Computed values

At the G0W0@ωB97X-D3(BJ)//ωB97X-D3(BJ) level, gaseous SeO2F (name: fluorodioxoselenium) (remark: not checked against measurements) shows a binding energy of the occupied level numbered 7 from the HOMO, degenerate sets counted once of 15.2 eV, a binding energy of the occupied level numbered 8 from the HOMO, degenerate sets counted once of 15.4 eV, a binding energy of the occupied level numbered 9 from the HOMO, degenerate sets counted once of 16.0 eV, a binding energy of the occupied level numbered 10 from the HOMO, degenerate sets counted once of 17.1 eV, a binding energy of the occupied level numbered 11 from the HOMO, degenerate sets counted once of 17.1 eV and a binding energy of the occupied level numbered 12 from the HOMO, degenerate sets counted once of 17.3 eV.
According to G0W0@ωB97X-D3(BJ)//ωB97X-D3(BJ), gaseous CHF2Br (name: bromodifluoromethane) has a binding energy of the occupied level numbered 7 from the HOMO, degenerate sets counted once of 18.6 eV and a binding energy of the occupied level numbered 8 from the HOMO, degenerate sets counted once of 19.8 eV.
At the G0W0@ωB97X-D3(BJ)//ωB97X-D3(BJ) level, gaseous GeFBr (name: bromofluorogermylene) (remark: not checked against measurements) shows a binding energy of the occupied level numbered 7 from the HOMO, degenerate sets counted once of 24.2 eV and a binding energy of the occupied level numbered 8 from the HOMO, degenerate sets counted once of 36.0 eV.
According to G0W0@ωB97X-D3(BJ)//ωB97X-D3(BJ), gaseous GaFI (name: fluoroiodogallium) (remark: not checked against measurements) has a binding energy of the occupied level numbered 7 from the HOMO, degenerate sets counted once of 15.7 eV, a binding energy of the occupied level numbered 8 from the HOMO, degenerate sets counted once of 16.2 eV, a binding energy of the occupied level numbered 9 from the HOMO, degenerate sets counted once of 21.4 eV, a binding energy of the occupied level numbered 10 from the HOMO, degenerate sets counted once of 27.6 eV and a binding energy of the occupied level numbered 11 from the HOMO, degenerate sets counted once of 35.2 eV.
According to G0W0@ωB97X-D3(BJ)//ωB97X-D3(BJ), gaseous Sc(OMe)3 (name: trimethoxoscandium) (remark: not checked against measurements) has a binding energy of the occupied level numbered 7 from the HOMO, degenerate sets counted once of 15.1 eV, a binding energy of the occupied level numbered 8 from the HOMO, degenerate sets counted once of 21.5 eV, a binding energy of the occupied level numbered 9 from the HOMO, degenerate sets counted once of 29.6 eV and a binding energy of the occupied level numbered 10 from the HOMO, degenerate sets counted once of 38.5 eV.
According to G0W0@ωB97X-D3(BJ)//ωB97X-D3(BJ), gaseous MoCp(OH) (name: (cyclopentadienyl)(hydroxo)molybdenum) (remark: not checked against measurements) has a binding energy of the occupied level numbered 7 from the HOMO, degenerate sets counted once of 13.0 eV, a binding energy of the occupied level numbered 8 from the HOMO, degenerate sets counted once of 13.2 eV, a binding energy of the occupied level numbered 9 from the HOMO, degenerate sets counted once of 14.0 eV, a binding energy of the occupied level numbered 10 from the HOMO, degenerate sets counted once of 16.5 eV, a binding energy of the occupied level numbered 11 from the HOMO, degenerate sets counted once of 17.7 eV and a binding energy of the occupied level numbered 12 from the HOMO, degenerate sets counted once of 18.1 eV.
At the G0W0@ωB97X-D3(BJ)//ωB97X-D3(BJ) level, gaseous RhCp(C2H4) (name: (cyclopentadienyl)(ethylene)rhodium) (remark: not checked against measurements) shows a binding energy of the occupied level numbered 7 from the HOMO, degenerate sets counted once of 10.6 eV, a binding energy of the occupied level numbered 8 from the HOMO, degenerate sets counted once of 12.3 eV, a binding energy of the occupied level numbered 9 from the HOMO, degenerate sets counted once of 13.3 eV, a binding energy of the occupied level numbered 10 from the HOMO, degenerate sets counted once of 13.6 eV, a binding energy of the occupied level numbered 11 from the HOMO, degenerate sets counted once of 14.2 eV and a binding energy of the occupied level numbered 12 from the HOMO, degenerate sets counted once of 15.3 eV.
At the G0W0@ωB97X-D3(BJ)//ωB97X-D3(BJ) level, gaseous ReO(OMe) (name: methoxooxorhenium) (remark: not checked against measurements) shows a binding energy of the occupied level numbered 7 from the HOMO, degenerate sets counted once of 13.4 eV, a binding energy of the occupied level numbered 8 from the HOMO, degenerate sets counted once of 13.7 eV, a binding energy of the occupied level numbered 9 from the HOMO, degenerate sets counted once of 16.6 eV, a binding energy of the occupied level numbered 10 from the HOMO, degenerate sets counted once of 17.3 eV, a binding energy of the occupied level numbered 11 from the HOMO, degenerate sets counted once of 23.2 eV and a binding energy of the occupied level numbered 12 from the HOMO, degenerate sets counted once of 28.5 eV.
According to G0W0@ωB97X-D3(BJ)//ωB97X-D3(BJ), gaseous Mo(CO)3 (name: tricarbonylmolybdenum) (remark: not checked against measurements) has a binding energy of the occupied level numbered 7 from the HOMO, degenerate sets counted once of 18.2 eV and a binding energy of the occupied level numbered 8 from the HOMO, degenerate sets counted once of 33.5 eV.
According to G0W0@ωB97X-D3(BJ)//ωB97X-D3(BJ), gaseous Ti(NEtMe)3 (name: tris(ethylmethylamido)titanium) (remark: not checked against measurements) has a binding energy of the occupied level numbered 7 from the HOMO, degenerate sets counted once of 12.4 eV, a binding energy of the occupied level numbered 8 from the HOMO, degenerate sets counted once of 12.4 eV, a binding energy of the occupied level numbered 9 from the HOMO, degenerate sets counted once of 12.8 eV, a binding energy of the occupied level numbered 10 from the HOMO, degenerate sets counted once of 13.2 eV, a binding energy of the occupied level numbered 11 from the HOMO, degenerate sets counted once of 13.6 eV and a binding energy of the occupied level numbered 12 from the HOMO, degenerate sets counted once of 13.7 eV.
According to G0W0@ωB97X-D3(BJ)//ωB97X-D3(BJ), gaseous SbHCl (name: chlorohydridoantimony) (remark: not checked against measurements) has a binding energy of the occupied level numbered 7 from the HOMO, degenerate sets counted once of 17.7 eV, a binding energy of the occupied level numbered 8 from the HOMO, degenerate sets counted once of 18.5 eV and a binding energy of the occupied level numbered 9 from the HOMO, degenerate sets counted once of 24.9 eV.
According to G0W0@ωB97X-D3(BJ)//ωB97X-D3(BJ), gaseous HfCpCl3 (name: trichloro(cyclopentadienyl)hafnium) (remark: not checked against measurements) has a binding energy of the occupied level numbered 7 from the HOMO, degenerate sets counted once of 14.7 eV, a binding energy of the occupied level numbered 8 from the HOMO, degenerate sets counted once of 14.8 eV, a binding energy of the occupied level numbered 9 from the HOMO, degenerate sets counted once of 18.5 eV, a binding energy of the occupied level numbered 10 from the HOMO, degenerate sets counted once of 19.0 eV, a binding energy of the occupied level numbered 11 from the HOMO, degenerate sets counted once of 23.6 eV and a binding energy of the occupied level numbered 12 from the HOMO, degenerate sets counted once of 24.1 eV.
According to G0W0@ωB97X-D3(BJ)//ωB97X-D3(BJ), gaseous Ni(CO)3(PMe3) (name: tricarbonyl(trimethylphosphine)nickel) (remark: not checked against measurements) has a binding energy of the occupied level numbered 7 from the HOMO, degenerate sets counted once of 14.2 eV, a binding energy of the occupied level numbered 8 from the HOMO, degenerate sets counted once of 14.5 eV, a binding energy of the occupied level numbered 9 from the HOMO, degenerate sets counted once of 15.2 eV, a binding energy of the occupied level numbered 10 from the HOMO, degenerate sets counted once of 15.3 eV, a binding energy of the occupied level numbered 11 from the HOMO, degenerate sets counted once of 15.4 eV and a binding energy of the occupied level numbered 12 from the HOMO, degenerate sets counted once of 15.4 eV.
According to G0W0@ωB97X-D3(BJ)//ωB97X-D3(BJ), gaseous ZrCl3(hmds) (name: (bis(trimethylsilyl)amido)trichlorozirconium) (remark: not checked against measurements) has a binding energy of the occupied level numbered 7 from the HOMO, degenerate sets counted once of 11.9 eV, a binding energy of the occupied level numbered 8 from the HOMO, degenerate sets counted once of 12.3 eV, a binding energy of the occupied level numbered 9 from the HOMO, degenerate sets counted once of 12.5 eV, a binding energy of the occupied level numbered 10 from the HOMO, degenerate sets counted once of 12.7 eV, a binding energy of the occupied level numbered 11 from the HOMO, degenerate sets counted once of 12.9 eV and a binding energy of the occupied level numbered 12 from the HOMO, degenerate sets counted once of 13.7 eV.
According to G0W0@ωB97X-D3(BJ)//ωB97X-D3(BJ), gaseous SiH3(OtBu) (name: (tert-butoxy)silane) has a binding energy of the occupied level numbered 7 from the HOMO, degenerate sets counted once of 14.4 eV, a binding energy of the occupied level numbered 8 from the HOMO, degenerate sets counted once of 15.7 eV, a binding energy of the occupied level numbered 9 from the HOMO, degenerate sets counted once of 16.2 eV, a binding energy of the occupied level numbered 10 from the HOMO, degenerate sets counted once of 17.4 eV and a binding energy of the occupied level numbered 11 from the HOMO, degenerate sets counted once of 19.6 eV.
According to G0W0@ωB97X-D3(BJ)//ωB97X-D3(BJ), gaseous Hf(NH2)(NMe2)3 (name: amidotris(dimethylamido)hafnium) (remark: not checked against measurements) has a binding energy of the occupied level numbered 7 from the HOMO, degenerate sets counted once of 12.6 eV, a binding energy of the occupied level numbered 8 from the HOMO, degenerate sets counted once of 12.9 eV, a binding energy of the occupied level numbered 9 from the HOMO, degenerate sets counted once of 13.6 eV, a binding energy of the occupied level numbered 10 from the HOMO, degenerate sets counted once of 14.8 eV, a binding energy of the occupied level numbered 11 from the HOMO, degenerate sets counted once of 15.2 eV and a binding energy of the occupied level numbered 12 from the HOMO, degenerate sets counted once of 15.4 eV.
At the G0W0@ωB97X-D3(BJ)//ωB97X-D3(BJ) level, gaseous SiMe3(NHMe) (name: trimethyl(methylamino)silane) shows a binding energy of the occupied level numbered 7 from the HOMO, degenerate sets counted once of 14.7 eV, a binding energy of the occupied level numbered 8 from the HOMO, degenerate sets counted once of 15.5 eV and a binding energy of the occupied level numbered 9 from the HOMO, degenerate sets counted once of 16.9 eV.
At the G0W0@ωB97X-D3(BJ)//ωB97X-D3(BJ) level, gaseous FeOF2 (name: difluorooxoiron) (remark: not checked against measurements) shows a binding energy of the occupied level numbered 7 from the HOMO, degenerate sets counted once of 14.9 eV, a binding energy of the occupied level numbered 8 from the HOMO, degenerate sets counted once of 15.3 eV, a binding energy of the occupied level numbered 9 from the HOMO, degenerate sets counted once of 15.5 eV, a binding energy of the occupied level numbered 10 from the HOMO, degenerate sets counted once of 15.6 eV, a binding energy of the occupied level numbered 11 from the HOMO, degenerate sets counted once of 16.1 eV and a binding energy of the occupied level numbered 12 from the HOMO, degenerate sets counted once of 16.8 eV.
According to G0W0@ωB97X-D3(BJ)//ωB97X-D3(BJ), gaseous FeCl2(CO)2 (name: dicarbonyldichloroiron) (remark: not checked against measurements) has a binding energy of the occupied level numbered 7 from the HOMO, degenerate sets counted once of 11.3 eV, a binding energy of the occupied level numbered 8 from the HOMO, degenerate sets counted once of 11.7 eV, a binding energy of the occupied level numbered 9 from the HOMO, degenerate sets counted once of 11.9 eV, a binding energy of the occupied level numbered 10 from the HOMO, degenerate sets counted once of 12.3 eV, a binding energy of the occupied level numbered 11 from the HOMO, degenerate sets counted once of 12.5 eV and a binding energy of the occupied level numbered 12 from the HOMO, degenerate sets counted once of 12.7 eV.
At the G0W0@ωB97X-D3(BJ)//ωB97X-D3(BJ) level, gaseous NiF(acac) (name: (acetylacetonato)fluoronickel) (remark: not checked against measurements) shows a binding energy of the occupied level numbered 7 from the HOMO, degenerate sets counted once of 11.6 eV, a binding energy of the occupied level numbered 8 from the HOMO, degenerate sets counted once of 12.1 eV, a binding energy of the occupied level numbered 9 from the HOMO, degenerate sets counted once of 12.2 eV, a binding energy of the occupied level numbered 10 from the HOMO, degenerate sets counted once of 12.3 eV, a binding energy of the occupied level numbered 11 from the HOMO, degenerate sets counted once of 12.4 eV and a binding energy of the occupied level numbered 12 from the HOMO, degenerate sets counted once of 12.4 eV.
According to G0W0@ωB97X-D3(BJ)//ωB97X-D3(BJ), gaseous Co(CO)(NO)(PF3) (name: carbonyl(nitrosyl)(trifluorophosphine)cobalt) (remark: not checked against measurements; spin-contaminated) has a binding energy of the occupied level numbered 7 from the HOMO, degenerate sets counted once of 9.9 eV, a binding energy of the occupied level numbered 8 from the HOMO, degenerate sets counted once of 10.4 eV, a binding energy of the occupied level numbered 9 from the HOMO, degenerate sets counted once of 13.4 eV, a binding energy of the occupied level numbered 10 from the HOMO, degenerate sets counted once of 13.6 eV, a binding energy of the occupied level numbered 11 from the HOMO, degenerate sets counted once of 14.9 eV and a binding energy of the occupied level numbered 12 from the HOMO, degenerate sets counted once of 15.8 eV.
According to G0W0@ωB97X-D3(BJ)//ωB97X-D3(BJ), gaseous Hf(OMe)4 (name: tetramethoxohafnium) (remark: not checked against measurements) has a binding energy of the occupied level numbered 7 from the HOMO, degenerate sets counted once of 21.7 eV and a binding energy of the occupied level numbered 8 from the HOMO, degenerate sets counted once of 29.9 eV.
According to G0W0@ωB97X-D3(BJ)//ωB97X-D3(BJ), gaseous LuCl2 (name: lutetium dichloride) (remark: not checked against measurements) has a binding energy of the occupied level numbered 7 from the HOMO, degenerate sets counted once of 17.6 eV, a binding energy of the occupied level numbered 8 from the HOMO, degenerate sets counted once of 24.0 eV, a binding energy of the occupied level numbered 9 from the HOMO, degenerate sets counted once of 24.3 eV and a binding energy of the occupied level numbered 10 from the HOMO, degenerate sets counted once of 37.4 eV.
According to G0W0@ωB97X-D3(BJ)//ωB97X-D3(BJ), gaseous NbOF (name: fluorooxoniobium) (remark: not checked against measurements) has a binding energy of the occupied level numbered 7 from the HOMO, degenerate sets counted once of 14.7 eV, a binding energy of the occupied level numbered 8 from the HOMO, degenerate sets counted once of 15.2 eV, a binding energy of the occupied level numbered 9 from the HOMO, degenerate sets counted once of 27.1 eV and a binding energy of the occupied level numbered 10 from the HOMO, degenerate sets counted once of 34.9 eV.